r2SCAN+rVV10 predicts that the band of the Si-O stretch of O bonded to Hf and Si (mixed with the Hf-O stretch of O bonded to Hf and Si; one mode per cell) at the reacting site before the step Hf-O-H* + ZrCl4 → Hf-O-ZrCl3* + HCl (earlier: HfCl4 binds at O-H and loses Cl as HCl, then H2O replaces the grafted group's Cl with OH, releasing HCl (three times)) on α-cristobalite SiO2(101) with 4.9 single silanols per nm² (1.6 nm² cell) (remark: such values missed their lab check in r2SCAN+rVV10) has an ω_harm of 1052 cm-1 and a harmonic frequency with H replaced by D of 1046 cm-1. rev-vdW-DF2 gives the band of the Si-Si stretch of SiH2 bonded to C and Si (mixed with the motion of the slab's own bonds; one mode per cell) at the reacting site after the step SiH3CH3(g) → SiH2CH3* + H* (at an adatom and the nearest rest atom (bare Si and bare Si)) on clean Si(111)-2×2 with adatoms (cell area 1.5 nm²) (remark: the product may have lower forms) an ω_harm of 436 cm-1.